Computed values

| crystal | system | functional | remark | ΔBE(Ga 2p) relative to the Ga mean in the defect-free film [eV] |
|---|---|---|---|---|
| amorphous InGaZnO₄ with a low mass density of 5.53 g cm⁻³ | Ga atom (neighbours O at 1.82, 1.83, 1.85 and 1.87 Å; nearest metal Ga at 2.89 Å), melt-quench model no. 8, without defects | LAK ΔSCF on r²SCAN geometries | not checked against measurements; a learned potential made the glass | 0.23 |